Simulation summary

hexagonal La2Be3As4 (P-6m2) by MACE-MPA-0 (machine-learned potential) → formation energy -0.60 eV/atom